Calculated properties

## rhombohedral Ba$_{3}$BrLaN$_{2}$ (R3m)
r2SCAN+rVV10 results
remark: the magnetic order is undecided
total magnetic moment per atom: 0.05 μB/atom

## Fm-3m Pt(111) on P63/mmc LiNbO2(0001)
r2SCAN+rVV10 with HSE06 band edges results
remark: this method failed a lab check: a barrier's change between two metals on one substrate
electron Schottky barrier: 2.23 eV
hole Schottky barrier: 0.132 eV

## F-43m ZnSe(110) on R-3m Ba3As2O8(01-12)
r2SCAN+rVV10 with HSE06 band edges results
valence band step from Ba$_{3}$As$_{2}$O$_{8}$ to ZnSe: 2.94 eV
conduction band step from Ba$_{3}$As$_{2}$O$_{8}$ to ZnSe: -0.985 eV

## cubic ZnS(110) with a hexagonal Sm(0001) overlayer
r2SCAN+rVV10 results
minimum interfacial distance: 2.67 Å
dipole-induced potential shift at the interface: -0.950 eV

## fluorite-type PtIn$_{2}$(111) on cubic CaS(100)
r2SCAN+rVV10 with HSE06 band edges results
remark: this method failed a lab check: a barrier's change between two metals on one substrate
electron Schottky barrier: 1.08 eV
hole Schottky barrier: 2.31 eV

## AlP0.9375Sb0.0625/Al0.5625Ga0.4375As0.6875P0.3125 on GaP(001)
HSE06 + spin-orbit coupling results
conduction band step from AlP$_{0.9375}$Sb$_{0.0625}$ to Al$_{0.5625}$Ga$_{0.4375}$As$_{0.6875}$P$_{0.3125}$: 0.361 eV
valence band step from Al$_{0.5625}$Ga$_{0.4375}$As$_{0.6875}$P$_{0.3125}$ to AlP$_{0.9375}$Sb$_{0.0625}$: -0.377 eV
computed bandgap of AlP$_{0.9375}$Sb$_{0.0625}$: 1.74 eV
computed bandgap of Al$_{0.5625}$Ga$_{0.4375}$As$_{0.6875}$P$_{0.3125}$: 1.73 eV

## InGaN (37.5% In)/In$_{0.0625}$Al$_{0.8125}$Ga$_{0.125}$N heterojunction on ZnO(0001)
HSE06 + spin-orbit coupling results
remark: this method failed a lab check: barrier for holes
valence band step from In$_{0.0625}$Al$_{0.8125}$Ga$_{0.125}$N to In$_{0.375}$Ga$_{0.625}$N: 0.678 eV

## rock-salt LiF(100) with a cubic SrHg(100) overlayer
r2SCAN+rVV10 results
minimum interfacial distance: 2.99 Å
dipole-induced potential shift at the interface: 0.518 eV

## F-43m GaAs(110) on F-43m ZnSe(110)
r2SCAN+rVV10 results
work of interfacial separation: 1.35 J m⁻²
minimum interfacial distance: 2.40 Å
dipole-induced potential shift at the interface: 0.00818 eV

## orthorhombic GeO$_{16}$Sn$_{7}$ (Immm)
DFT (r2SCAN) results
B$_{0}$: 210 GPa

## Fm-3m Ag(100) on P42/nmc ZrO2(001)
r2SCAN+rVV10 results
remark: this method failed a lab check: work of separation
work of interfacial separation: 0.641 J m⁻²

## cubic SrTiO$_{3}$(100) with a hexagonal Ru(0001) overlayer, fit 2
r2SCAN+rVV10 results
minimum interfacial distance: 2.14 Å
dipole-induced potential shift at the interface: 0.906 eV

## orthorhombic Rb$_{2}$PtS$_{2}$(011) with a cubic SrSe(100) overlayer
r2SCAN+rVV10 results
work of interfacial separation: 0.322 J m⁻²
minimum interfacial distance: 3.42 Å
dipole-induced potential shift at the interface: 0.815 eV

## Immm V3B4(001) on Pm-3m BaZrO3(100)
r2SCAN+rVV10 results
minimum interfacial distance: 1.97 Å
dipole-induced potential shift at the interface: 0.641 eV

## HfZr4Ta2Nb3Al30 (I4mm)
DFT (r2SCAN) results
energy liberated by reaction with solid Al: 0.00 eV per Al atom
first-step mass gain due to Al uptake: 0.0 %

## rock-salt NdS(100) with a monoclinic CuAl(001) overlayer
r2SCAN+rVV10 results
work of interfacial separation: 1.63 J m⁻²
minimum interfacial distance: 2.38 Å
ΔΦ (CuAl relative to NdS): 2.00 eV

## trigonal SrMg$_{2}$Bi$_{2}$(10$\bar{1}$1)/trigonal BaMg$_{2}$Bi$_{2}$(10$\bar{1}$1)
r2SCAN+rVV10 with HSE06 band edges results
valence band step from BaMg$_{2}$Bi$_{2}$ to SrMg$_{2}$Bi$_{2}$: 0.0107 eV
conduction band step from BaMg$_{2}$Bi$_{2}$ to SrMg$_{2}$Bi$_{2}$: 0.00501 eV

## spinel Co$_{2}$O$_{4}$Zn
DFT (r2SCAN) results
mass density: 6.26 g/cm³
cohesive energy (E$_{coh}$): 4.65 eV/atom

## orthorhombic BiScZr$_{8}$ (Cmmm)
r2SCAN+rVV10 results
mass density: 7.05 g/cm³
cohesive energy (E$_{coh}$): 5.57 eV/atom
electronic density of states at the Fermi level N(E$_{F}$): 0.844 per eV per atom

## Fm-3m MgO(100) on P-3m1 La2O2Se(0001)
r2SCAN+rVV10 with HSE06 band edges results
valence band step from La$_{2}$O$_{2}$Se to MgO: -1.40 eV
conduction band step from La$_{2}$O$_{2}$Se to MgO: 2.04 eV

## triclinic CoNi$_{7}$Si$_{8}$ (P$\bar{1}$)
r2SCAN+rVV10 results
r2SCAN+rVV10 work of adhesion W$_{ad}$ with Cu(111): 3.27 J m⁻²
Cu(111) interface energy σ$_{int}$ from r2SCAN+rVV10: 0.91 J m⁻²
r2SCAN+rVV10 wetting ratio with Cu(111): 0.88

## TiO$_{2}$(100) (P4$_{2}$/mnm) with a monoclinic Al$_{2}$O$_{3}$(100) overlayer
r2SCAN+rVV10 results
work of interfacial separation: 0.812 J m⁻²
minimum interfacial distance: 1.85 Å
dipole-induced potential shift at the interface: -0.527 eV

## tetragonal SnF$_{4}$(001)/cubic CdS(110), fit 2
r2SCAN+rVV10 with HSE06 band edges results
valence band step from CdS to SnF$_{4}$: -5.23 eV
conduction band step from CdS to SnF$_{4}$: -1.80 eV

## Ta3CoB5 (R32)
DFT (r2SCAN) results
formation energy from the elements: -0.66 eV/atom